PBEsol predicts that Ge randomly substituted for Rh in Rh (Fm-3m) (defect-to-lattice-site ratio 5.8:100) has a smallest nearest-neighbour separation between germanium atoms of 2.92 angstrom, a smallest separation between any germanium atom and its nearest rhodium neighbour of 2.54 angstrom and a smallest nearest-neighbour separation between rhodium atoms of 2.62 angstrom.